DFT results

| Crystal | Case | Functional | Remark | Result |
|---|---|---|---|---|
| β-silicon carbide | aluminum interstitial migration, path: the lowest for long-range travel, charge +3 | r²SCAN | not checked against measurements | migration energy ΔE$_{m}$ 3.05 eV; volume of migration, defined as +∂E$_{m}$/∂p 1.7 Å3; biaxial strain sensitivity of the activation energy for migration, (001) plane, tension positive -33 meV/%; min. dE_m/dε over orientations (uniaxial stress ∥ [110], tensile ε > 0) -62 meV/%; upper limit over orientations of the slope of hopping barrier versus tensile strain, uniaxial loading along [110] 26 meV/% |
| MoOI$_{2}$ surface species on a Mo$_{3}$Si(110) slab with silicon termination | - | rev-vdW-DF2 | this method missed its lab check on binding energies | harmonic ΔG$_{ads}$ at 200 °C, 10 Pa -3.20 eV; harmonic ΔG$_{ads}$ at 300 °C, 10 Pa -2.89 eV; harmonic ΔG$_{ads}$ at 400 °C, 10 Pa -2.58 eV |